DFT results

Within ωB97M(2)//PBE0-D3(BJ), the gas-phase reaction Ge(nacnac)2 → Ge(nacnac) + nacnac (nacnac: N,N'-dimethyl-2,4-pentanediiminato) (remark: not checked against measurements; a ground state's spin is unsure) is found to have a bond dissociation energy at 298 K (as an enthalpy) of 132.5 kJ mol⁻¹.
the gas-phase reaction Fe(CO)4(N2) → Fe(CO)3(N2) + CO was studied in ωB97M-V//PBE0-D3(BJ) (remark: this method missed its lab check; unsure, as CCSD(T) disagrees; a ground state's spin is unsure), where its bond dissociation energy at 298 K (as an enthalpy) equals 106.2 kJ mol⁻¹, its Gibbs free energy of reaction at 298 K and 1 bar equals 49 kJ mol⁻¹, its Gibbs free energy of reaction at 500 K and 1 bar equals 11 kJ mol⁻¹ and its Gibbs free energy of reaction at 700 K and 1 bar equals -28 kJ mol⁻¹.
Within r²SCAN-D4//PBE0-D3(BJ), the gas-phase reaction Mn(CO)4 → Mn(CO)3 + CO (remark: this method missed its lab check; the functionals disagree widely; a ground state's spin is unsure) is found to have a bond dissociation energy at 298 K (as an enthalpy) of 165.5 kJ mol⁻¹.
Within ωB97M-V//PBE0-D3(BJ), the gas-phase reaction AlMe2(iBu) → AlMe2 + iBu (remark: not checked against measurements) is found to have a bond dissociation energy at 298 K (as an enthalpy) of 338.8 kJ mol⁻¹, a Gibbs free energy of reaction at 298 K and 1 bar of 286 kJ mol⁻¹, a Gibbs free energy of reaction at 500 K and 1 bar of 248 kJ mol⁻¹ and a Gibbs free energy of reaction at 700 K and 1 bar of 210 kJ mol⁻¹.
Within ωB97M-V//PBE0-D3(BJ), the gas-phase reaction AuBr → Au + Br (remark: not checked against measurements) is found to have a bond dissociation energy at 298 K (as an enthalpy) of 248.1 kJ mol⁻¹, a Gibbs free energy of reaction at 298 K and 1 bar of 220 kJ mol⁻¹, a Gibbs free energy of reaction at 500 K and 1 bar of 202 kJ mol⁻¹ and a Gibbs free energy of reaction at 700 K and 1 bar of 182 kJ mol⁻¹.
the gas-phase reaction Ti(SiH3)(OMe)3 → Ti(SiH3)(OMe)2 + OMe was studied in r²SCAN-D4//PBE0-D3(BJ) (remark: not checked against measurements), where its bond dissociation energy at 298 K (as an enthalpy) equals 428.9 kJ mol⁻¹.
Within ωB97M-V//PBE0-D3(BJ), the gas-phase reaction Hf(MeCp)H3 → Hf(MeCp)H2 + H (remark: not checked against measurements) is found to have a bond dissociation energy at 298 K (as an enthalpy) of 334.7 kJ mol⁻¹, a Gibbs free energy of reaction at 298 K and 1 bar of 296 kJ mol⁻¹, a Gibbs free energy of reaction at 500 K and 1 bar of 269 kJ mol⁻¹ and a Gibbs free energy of reaction at 700 K and 1 bar of 242 kJ mol⁻¹.
Within r²SCAN-D4//PBE0-D3(BJ), the gas-phase reaction Cu(nacnac)(C2Me2) → Cu(nacnac) + butyne (C2Me2: 2-butyne, butyne: 2-butyne, nacnac: N,N'-dimethyl-2,4-pentanediiminato) (remark: this method missed its lab check) is found to have a bond dissociation energy at 298 K (as an enthalpy) of 150.0 kJ mol⁻¹.
Within CCSD(T)//PBE0-D3(BJ), the gas-phase reaction BeH2 → BeH + H (remark: not checked against measurements) is found to have a bond dissociation energy at 298 K (as an enthalpy) of 393.0 kJ mol⁻¹.
the gas-phase reaction Ga(allyl)3 → Ga(allyl)2 + allyl was studied in ωB97M-V//PBE0-D3(BJ) (remark: not checked against measurements), where its bond dissociation energy at 298 K (as an enthalpy) equals 239.7 kJ mol⁻¹, its Gibbs free energy of reaction at 298 K and 1 bar equals 188 kJ mol⁻¹, its Gibbs free energy of reaction at 500 K and 1 bar equals 150 kJ mol⁻¹ and its Gibbs free energy of reaction at 700 K and 1 bar equals 114 kJ mol⁻¹.
the gas-phase reaction ZrF3(OH) → ZrF2(OH) + F was studied in PBE0-D3(BJ) (remark: not checked against measurements), where its bond dissociation energy at 298 K (as an enthalpy) equals 637.0 kJ mol⁻¹ and its reaction entropy ΔSr (298 K, 1 bar) equals 143 J/(mol K).
the gas-phase reaction BCl2 → BCl + Cl was studied in PBE0-D3(BJ) (remark: not checked against measurements), where its bond dissociation energy at 298 K (as an enthalpy) equals 368.8 kJ mol⁻¹ and its reaction entropy ΔSr (298 K, 1 bar) equals 108 J/(mol K).
the gas-phase reaction AlH2(CF3) → AlH2 + CF3 was studied in CCSD(T)//PBE0-D3(BJ) (remark: not checked against measurements), where its bond dissociation energy at 298 K (as an enthalpy) equals 331.6 kJ mol⁻¹.
Within CCSD(T)//PBE0-D3(BJ), the gas-phase reaction BiH2Me → BiH2 + Me (remark: not checked against measurements) is found to have a bond dissociation energy at 298 K (as an enthalpy) of 203.8 kJ mol⁻¹.
Within ωB97M-V//PBE0-D3(BJ), the gas-phase reaction Ru(iPr-amd)2(CO)2 → Ru(iPr-amd)(CO)2 + iPr-amd (iPr-amd: N,N'-diisopropylacetamidinato) (remark: not checked against measurements) is found to have a bond dissociation energy at 298 K (as an enthalpy) of 319.8 kJ mol⁻¹, a Gibbs free energy of reaction at 298 K and 1 bar of 242 kJ mol⁻¹, a Gibbs free energy of reaction at 500 K and 1 bar of 188 kJ mol⁻¹ and a Gibbs free energy of reaction at 700 K and 1 bar of 135 kJ mol⁻¹.
Within ωB97M-V//PBE0-D3(BJ), the gas-phase reaction Ga(OH) → Ga + OH (remark: not checked against measurements) is found to have a bond dissociation energy at 298 K (as an enthalpy) of 453.2 kJ mol⁻¹, a Gibbs free energy of reaction at 298 K and 1 bar of 422 kJ mol⁻¹, a Gibbs free energy of reaction at 500 K and 1 bar of 400 kJ mol⁻¹ and a Gibbs free energy of reaction at 700 K and 1 bar of 378 kJ mol⁻¹.
Within ωB97M(2)//PBE0-D3(BJ), the gas-phase reaction ReCp(CO)2(NMe3) → ReCp(CO)(NMe3) + CO (remark: not checked against measurements) is found to have a bond dissociation energy at 298 K (as an enthalpy) of 271.1 kJ mol⁻¹.
Within CCSD(T)//PBE0-D3(BJ), the gas-phase reaction InCl2(NMe2) → InCl2 + NMe2 (remark: not checked against measurements) is found to have a bond dissociation energy at 298 K (as an enthalpy) of 238.9 kJ mol⁻¹.
Within PBE0-D3(BJ), the gas-phase reaction TeMe2 → TeMe + Me (remark: spin-orbit coupling is treated only roughly) is found to have a bond dissociation energy at 298 K (as an enthalpy) of 217.6 kJ mol⁻¹ and a reaction entropy ΔSr (298 K, 1 bar) of 144 J/(mol K).
Within CCSD(T)//PBE0-D3(BJ), the gas-phase reaction BMe2(NSi2H6) → BMe2 + NSi2H6 (NSi2H6: disilylamido) (remark: not checked against measurements) is found to have a bond dissociation energy at 298 K (as an enthalpy) of 567.8 kJ mol⁻¹.
the gas-phase reaction Mo(CF3)Cl5 → MoCl5 + CF3 was studied in r²SCAN-D4//PBE0-D3(BJ), where its bond dissociation energy at 298 K (as an enthalpy) equals 49.9 kJ mol⁻¹.
the gas-phase reaction AlH2Me → AlH2 + Me was studied in CCSD(T)//PBE0-D3(BJ) (remark: not checked against measurements), where its bond dissociation energy at 298 K (as an enthalpy) equals 341.9 kJ mol⁻¹.
the gas-phase reaction GeF3 → GeF2 + F was studied in CCSD(T)//PBE0-D3(BJ), where its bond dissociation energy at 298 K (as an enthalpy) equals 268.6 kJ mol⁻¹.
the gas-phase reaction InCpCl2 → InCpCl + Cl was studied in ωB97M-V//PBE0-D3(BJ) (remark: not checked against measurements), where its bond dissociation energy at 298 K (as an enthalpy) equals 364.6 kJ mol⁻¹, its Gibbs free energy of reaction at 298 K and 1 bar equals 323 kJ mol⁻¹, its Gibbs free energy of reaction at 500 K and 1 bar equals 294 kJ mol⁻¹ and its Gibbs free energy of reaction at 700 K and 1 bar equals 264 kJ mol⁻¹.